Simulation summary

SnPb3Se2S2 in Pmm2 by r2SCAN (remark: doubtful: it includes the strain energy of another functional's geometry) -> formation energy -0.6 eV/atom